Computed values

* wurtzite gallium nitride, As–As complex (As_N–As_N), charge +1, spin 1/2, about Cs symmetry, nucleus: Ga with 4 N at 1.93 to 1.95 Å, 5.05 Å from the atom with the most spin, mean of 2 alike: PBEsol on HSE06 geometries (remark: the isotropic part lacks core polarization) Fermi contact term for ⁶⁹Ga 19.6 MHz, ⁶⁹Ga anisotropic hyperfine parameter b (A∥ = a + 2b) 3.28 MHz